Cd6S5Se (C222) by HISS => m_e* 0.18 m0